clean TiN (100) facet, reaction ZrCp(NMe2)3 → Zr(C5H5)(NMe2)2* + NMe2* (ZrCp(NMe2)3 = (cyclopentadienyl)tris(dimethylamido)zirconium) at a full inhibitor layer of aniline (bound by aniline → C6H6N* + ½ H2; 4.5 per nm²), less one molecule per cell,, 1.78 nm² cell / r²SCAN+rVV10 / Bader charge of the reacting Ti atom at the transition state: 1.94 e / Bader charge of the reacting Zr atom at the transition state: 2.19 e / Bader charge of the reacting N atom at the transition state: -1.17 e
a-SiO2 with a surface OH coverage of 4.1 per nm², reaction [C6H5O]* + MoO2Cl2 → Cl* + [C6H5O]MoO2Cl at a full inhibitor layer of phenol (bound by phenol + OH* → C6H5O* + H2O; 4.1 per nm²), less one molecule per cell,, 1.45 nm² cell, gas at 10 Pa / transition-state theory on r²SCAN+rVV10 (remark: not checked against measurements; one patch of a glass that a learned potential made; the slab has a lower form; with estimated vibrations) / log10 of the prefactor of the reaction from the adsorbed state in s⁻¹ (400 °C): 11.7 / log10 of the rate constant of the reaction from the adsorbed state in s⁻¹ (400 °C): -1.3
F-terminated amorphous HfO2 (6.7 F nm⁻²), reaction Ru(tmm)(CO)3 → Ru(tmm)(CO)2* + CO (Ru(tmm)(CO)3 = tricarbonyl(trimethylenemethane)ruthenium) at a full inhibitor layer of butanethiol (bound by BuSH + F* → C4H9S* + HF; 4.2 per nm²), 1.19 nm² cell / ωB97M-V//r²SCAN+rVV10 (remark: not checked against measurements; a higher saddle may lie on the way; a surface atom is drawn up, over an unknown barrier; an unconfirmed saddle; one patch of a glass that a learned potential made; the slab has a lower form) / transition-state energy (relative to the separated reactants): 2.31 eV / activation barrier (from the adsorbed state): 3.07 eV / shift of the transition-state energy by the inhibitor (inhibited less uninhibited surface, each at its best site): 1.56 eV